First-principles data

| compound | symmetry | system | functional | result |
|---|---|---|---|---|
| Al1 Ba2 Li1 O4 | P2_1 | - | r2SCAN | formation energy from the elements -2.9 eV atom⁻¹ |
| Al2 Fe4 Ti1 W1 | R3m | - | r2SCAN | density ρ 8.05 g/cm3; energy relative to the most stable decomposition products 103 meV/atom; E_coh 4.95 eV atom⁻¹; density of states at the Fermi level 0.67 per eV per atom |
| Ce1 N8 Th1 Zr4(113) surface | Amm2 | - | r2SCAN | surface energy γ 1.5 J/m2 |
| F4 In1 O2 V1 | P-1 | - | HSE06 | calculated lowest direct bandgap 4.44 eV; calculated band gap with SOC 4.39 eV |
| K1 Mn1 O9 P3 | P-6c2 | - | r2SCAN+U | max. atomic moment 4.31 μB; magnetization 0.00 T; energy of the lowest non-ferromagnetic order relative to the ferromagnetic state -2 meV per magnetic atom |
| N1 Th2 | R-3m | - | r2SCAN | density ρ 11.21 g/cm3; energy relative to the most stable decomposition products 233 meV/atom; E_coh 6.48 eV atom⁻¹; density of states at the Fermi level 0.84 per eV per atom |
| Be13C5N2 | Pnnm | - | HSE06 | calculated lowest direct bandgap 2.20 eV |
| Al1 C1 Li1 | Fddd | - | r2SCAN | magnetization M 0.0 μ_B/atom |
| Pt1 W1(001) surface | P2/m | - | PBEsol | work function 4.8 eV |
| C1 Hg1 Ta2 | P6_3/mmc | H interstitial | r2SCAN+rVV10 | H binding energy (one added atom) -0.27 eV; effective volume of one added hydrogen atom 3.5 Å3; H-induced change in net cell magnetic moment (one atom added) 0.00 μB |
| Be6 Mg2 Se5 Te3 | P1 | - | r2SCAN+rVV10 | density ρ 4.32 g/cm3; energy relative to the most stable decomposition products 84 meV/atom; E_coh 3.82 eV atom⁻¹ |
| Bi12 O20 Tl1 | I23 | - | r2SCAN | magnetization M 0.0 μ_B/atom |